{"compound": "clean amorphous InGaZnO4 after addition of HF at 7.7 nm⁻²", "system": "recoil ejection of H2O from the surface, kick along the outward normal to the group H2O as a whole, which has 1 O-Zn bond to the surface and whose O lies 0.65 Å below the highest atom, 1.16 nm² cell at 0 K, one trajectory after a recoil of 1.765 eV", "method": "r²SCAN molecular dynamics", "remark": "may be off, as the trajectory didn't conserve energy well; a learned potential made the glass", "attractive force drawing H2O back to the surface after 133.3 fs [eV/Å]": 0.07, "attractive force drawing H2O back to the surface after 158.8 fs [eV/Å]": 0.03}